Q: What does r2SCAN ΔSCF on r2SCAN+rVV10 geometries give for a C atom (in CH3Al; bonded to 3 H and Al) of reacted AlMeCl2 (split into CH3Al (on Mo) and 2 × Cl (on Mo)) on bare Mo(110) surface (coverage 0.89 per nm²) (remark: its lab check passed, but had no case like this; other products may be lower; a charge-transfer final state, so the main line may lie higher)?
A: The E_B(C 1s) (E_F = 0, calibrated to one experimental line) is 283.36 eV.

Task: estimate the HSE06 ΔSCF on r2SCAN+rVV10 geometries result for a C atom (bonded to H, 2 C and Ru; one of 7 alike) of intact adsorbed Ru(EtCp)2 on OH-terminated m-ZrO2(-111) (4.5 bridging OH nm⁻²) (coverage 0.75 per nm²) (remark: its lab check passed, but had no case like this).
Answer: C 1s core ionization energy (relative to the vacuum level of the surface with no adsorbate, calibrated using one experimental peak) 289.45 eV

Q: What does PBEsol ΔSCF on r2SCAN+rVV10 geometries give for a C atom (in C12H33HfN4, which has no bond to the surface; bonded to 3 H and N; C-N 1.46 Å) of reacted Hf(NEtMe)4 (turned into C12H33HfN4 (with H from the slab, with no bond to the surface)) on Ru(0001), with a full layer of H in fcc hollows (coverage 0.63 per nm²) (remark: its lab check passed, but had no case like this; other products may be lower; the hole is probably overscreened in this small cell)?
A: The E_B(C 1s) (E_F = 0, calibrated to one experimental line) is 285.77 eV.

Task: estimate the r2SCAN ΔSCF on r2SCAN+rVV10 geometries result for a C atom (in a molecule with no bond to the surface; bonded to 2 O and C) of intact adsorbed tBuCOOH on hydroxylated α-Al2O3(0001) surface with 15.3 bridging OH groups per nm² (coverage 0.73 per nm²) (remark: less sure, as electrons probably drifted into a level that the hole pulls down).
Answer: C 1s core ionization energy (relative to the vacuum level of the surface with no adsorbate, calibrated using one experimental peak) 293.11 eV

Task: estimate the r2SCAN ΔSCF on r2SCAN+rVV10 geometries result for a C atom (in a molecule with no bond to the surface; bonded to 2 H, C and Si) of intact adsorbed Si(nPr)Cl3 on bare Cu(111) surface (coverage 1.14 per nm²) (remark: its lab check passed, but had no case like this; at best metastable, as a reacted form is lower).
Answer: E_B(C 1s) (E_F = 0, calibrated to one experimental line) 284.58 eV

Task: estimate the r2SCAN ΔSCF on r2SCAN+rVV10 geometries result for a C atom (in C2H6GaO; bonded to 3 H and O) of the adsorbed product of the step O-GaMe2* + N2O → O-GaMe(OMe)* + N2 (earlier: GaMe3 binds at O-H and loses Me as CH4) on hydroxylated β-Ga2O3(010) (5.8 terminal OH/nm², 5.8 bridging OH/nm²) (coverage 0.73 per nm²) (remark: its lab check passed, but had no case like this; the product may have lower forms).
Answer: C 1s core ionization energy (relative to the vacuum level of the surface with no adsorbate, calibrated using one experimental peak) 291.35 eV

Task: estimate the HSE06 ΔSCF on r2SCAN+rVV10 geometries result for a C atom (in C2H3O2; bonded to 3 H and C) of reacted acetic acid (split into C2H3O2 (on Ta) and H (on O)) on amorphous Ta2O5 bearing 4.7 OH groups per square nanometer (coverage 0.79 per nm²) (remark: its lab check passed, but had no case like this; one small patch, and a learned potential made the glass; the surface is metastable, as it has a lower form; other products may be lower).
Answer: C 1s core ionization energy (relative to the vacuum level of the surface with no adsorbate, calibrated using one experimental peak) 289.58 eV

Task: estimate the r2SCAN ΔSCF on r2SCAN+rVV10 geometries result for a C atom (bonded to H and 2 C, and to Ta of the surface) of intact adsorbed pyridine on bare Ta(110) (coverage 0.81 per nm²) (remark: its lab check passed, but had no case like this).
Answer: E_B(C 1s) (E_F = 0, calibrated to one experimental line) 284.55 eV